{"formula": "Cd2AgCuBa2S5", "sg": "#8", "case": "under biaxial strain of +0.75% in the (001) plane", "xc": "MACE-MPA-0+D3(BJ) (machine-learned potential)", "volume [Å³ per atom]": 23.5}
{"formula": "InAg2", "sg": "#160", "xc": "GGA-PBEsol", "theoretical band gap [eV]": 0.00}
{"formula": "ZrTaB4", "sg": "P6/mmm", "case": "1 + 1 superlattice", "xc": "GGA-PBEsol", "density of states within about 0.4 eV of the Fermi level [states/eV per atom]": 0.224, "Drude plasma energy (mean over directions) [eV]": 7.343, "Drude plasma energy (in the basal plane) [eV]": 7.534, "Drude plasma energy (along c) [eV]": 6.945, "resistivity times mean free path, ρλ (mean over directions) [10⁻¹⁶ Ω m²]": 8.839, "resistivity times mean free path, ρλ (in the basal plane) [10⁻¹⁶ Ω m²]": 8.440}
{"formula": "SnAgPd2", "sg": "#123", "case": "cell parameters taken from Au2AgSn", "xc": "WC", "density of states within about 0.2 eV of the Fermi level [states/eV per atom]": 0.421}
{"formula": "AgPt2Mo", "sg": "#123", "xc": "MACE-MPA-0 (machine-learned potential)", "shear modulus (Hill average) [GPa]": 67.85, "Young's modulus (Hill average) [GPa]": 180.2, "elastic constant C11 [GPa]": 308.0, "elastic constant C12 [GPa]": 99.97, "elastic constant C13 [GPa]": 132.7, "elastic constant C33 [GPa]": 231.3}
{"formula": "GaIn2ScO6", "sg": "#187", "xc": "r²SCAN", "theoretical smallest direct gap [eV]": 2.651}
{"formula": "2H-tungsten(IV) sulfide", "sg": "#194", "xc": "r²SCAN+D3(BJ)", "highest zone-centre vibration of the computed cell [cm⁻¹]": 444.4}
{"formula": "ScRbTe2", "sg": "#194", "xc": "PET-OMAD-S (machine-learned potential)", "elastic constant C44 [GPa]": 20.64, "Poisson's ratio (Hill average)": 0.256, "longitudinal speed of sound in a polycrystal [km/s]": 3.391, "transverse speed of sound in a polycrystal [km/s]": 1.943, "elastic Debye temperature [K]": 200.8}
{"formula": "Rb2HI", "sg": "#123", "xc": "GGA-PBEsol", "shear modulus (Hill average) [GPa]": 6.03, "Young's modulus (Hill average) [GPa]": 15.35, "highest zone-centre vibration of the computed cell [cm⁻¹]": 290.5, "Poisson's ratio (Hill average)": 0.272, "longitudinal speed of sound in a polycrystal [km/s]": 2.559, "transverse speed of sound in a polycrystal [km/s]": 1.432}
{"formula": "AgInSn2", "sg": "P4/mmm", "case": "+6.75% shear strain between [100] and [001]", "xc": "r²SCAN", "remark": "without LO-TO splitting", "top optical phonon [cm⁻¹]": 108}
{"formula": "Ga3InPSb3", "sg": "#156", "xc": "r²SCAN", "energy of formation [eV per atom]": -0.20}
{"formula": "SnCoCl5F", "sg": "#1", "case": "at 0.5 GPa", "xc": "r²SCAN", "remark": "without LO-TO splitting", "top optical phonon [cm⁻¹]": 415}